Computed values

When Ga2In3P3As2 (space group R3m) is calculated with DFT-PBEsol, the average volume per atom is 24.3 Å^3/atom.

We ran optB86b-vdW on a neutral S vacancy in GeS (space group R3m) (32-atom cell, Ge-rich) (remark: doubtful: it includes the strain energy of another functional's geometry) and found that its formation energy is 1.27 eV.

We ran DFT-PBE on a neutral Sn-on-Si antisite (site 6 of 6) in Sn2Si3 (space group Cm) (30-atom cell) and found that its mean density of states in a window of roughly ±0.4 eV centred on EF is 0.128 states/eV per atom.

We ran PW91 on VSnO4 (space group I41md) and found that its calculated band gap is 0.00 eV.

When a 2D form of MoReS4 (molybdenum rhenium sulfide) (space group Pm) (thickness of 2 layers) is calculated with LDA+SOC, the electron work function is 4.71 eV.

When Sr2TiSnO6 (space group I4/m) is calculated with DFT-PBEsol, the average volume per atom is 12.6 Å^3/atom.

When Cl on the Se site in a sheet of WNbS3Se (16.7% Cl substitution) is calculated with DFT-PBEsol, the mean density of states in a window of roughly ±0.4 eV centred on EF is 0.427 states/eV per atom.

When a 2D form of ReMoS2Se2 (space group Cm) (1 ML) is calculated with PBE+D3(BJ), the mean density of states in a window of roughly ±0.2 eV centred on EF is 0.481 states/eV per atom.

When Cs2KRbS6 (cesium potassium rubidium sulfide) (space group Cm) is calculated with DFT-PBE, the average volume per atom is 33.4 Å^3/atom.

As measured, bulk AlAs (F-43m) has a band gap of 2.16 eV (298 K). When the (110) surface of zinc-blende AlAs (space group F-43m) (10.1 Å film) is calculated with DFT-PBE, the calculated band gap is 0.81 eV.

When HfTa2C3 (hafnium tantalum carbide) (space group Immm) is calculated with DFT-PBE, the average nearest-neighbor distance around Hf (CN = 6) is 2.279 Å.

When Sn2SeTe (space group R-3m) is calculated with SevenNet-l3i5 (machine-learned potential), the average volume per atom is 30.1 Å^3/atom.

We ran DFT-PBE on GaAl4P4As (space group Cm) and found that its min. optical phonon freq. at Γ (imag. as negative) is 83.93 cm⁻¹.

When neutral interstitial F in ZrSSe (space group P3m1) (27-atom supercell, elemental reference states) is calculated with r2SCAN+D3(BJ), the formation energy is -1.85 eV.

We ran DFT (LDA) on the (11-20) surface of SrPtAs (strontium platinum arsenide) (space group P63/mmc) (8.6 Å thick film) and found that its electron work function is 3.93 eV.

We ran LAK on neutral interstitial C in Os (space group P63/mmc) (supercell size: 36 atoms) and found that its mean density of states in a window of roughly ±0.4 eV centred on EF is 0.510 states/eV per atom.

We ran SevenNet-0 (machine-learned potential) on a substitutional Mn atom in Fe (space group I4/mmm) (on 1 of 32 sublattice sites) (remark: doubtful) and found that its substitutional energy is -0.15 eV.

We ran HSE06@PBE on GaAlAg2As2I2 (space group C2) and found that its calculated band gap is 1.37 eV.

When AlGaNP (space group R3m) is calculated with DFT-r2SCAN, the average volume per atom is 15.3 Å^3/atom.

When a neutral Hf monovacancy (next to 1 C and 5 N) in Hf3CN2 (space group I4/mmm) (supercell size: 30 atoms) is calculated with DFT-PBE, the mean density of states in a window of roughly ±0.4 eV centred on EF is 0.205 states/eV per atom.

We ran DFT-PBEsol on the (11-20) surface of GaAlSb2 (gallium aluminum antimonide) (space group R3m) (8.7 Å thick film) and found that its calculated band gap is 0.59 eV.

When As on the Se site (next to 2 Sn and 1 Ti) in Sn3TiS6Se2 (space group Cm) (on 1 of 4 sublattice sites) is calculated with DFT-PBEsol, the unit cell dimension a is 12.08 Å, the b-axis length is 7.554 Å, the c-axis length is 7.180 Å, the ⟨d⟩ from the doped site to its 3 NNs is 2.761 Å and the volume change per atom is -1.036 %.

We ran DFT-r2SCAN on Zr on the La site in hexagonal La2O3 (space group P-3m1) (on 1 of 12 sublattice sites) and found that its substitutional energy is 2.21 eV.

When the (11-20) intermetallic PdAgCuIn surface (space group P3m1) (6.1 Å thick film) is calculated with PW91 (remark: doubtful: it includes the strain energy of another functional's geometry), the surface energy per unit area is 0.86 J/m^2.